## bare TiN(100), surface Ti atom (bonded to 5 N, and to Si of the adsorbate; 0.1 Å below the adsorbate-free surface's top heavy atom) beside reacted Si(nPr)Cl3 (split into C3H7Cl2Si (on Ti) and Cl (on Ti)), coverage 0.86 per nm²
RPBE ΔSCF on r2SCAN+rVV10 geometries results
remark: its lab check passed, but had no case like this; other products may be lower
core-level Ti 2p3/2 binding-energy shift (relative to the substrate's own line): -0.04 eV

## clean C54-TiSi2(001), surface Ti atom (bonded to 8 Si, and to O of the adsorbate; level with the adsorbate-free surface's top heavy atom) beside intact adsorbed H2O2, 0.64 nm⁻² coverage
RPBE ΔSCF on r2SCAN+rVV10 geometries results
remark: its lab check passed, but had no case like this; the thin slab distorts; the surface is metastable, as it has a lower form; at best metastable, as a reacted form is lower
core-level Ti 2p3/2 binding-energy shift (relative to the substrate's own line): 0.57 eV

## bare, unpassivated (101) surface of the anatase polymorph of TiO2, surface Ti atom (bonded to 5 O; 0.9 Å below the surface's top heavy atom; one of 6 alike)
HSE06 ΔSCF on r2SCAN+rVV10 geometries results
remark: less sure for a transition metal in a compound
core-level Ti 2p3/2 binding-energy shift (relative to the substrate's own line): -0.21 eV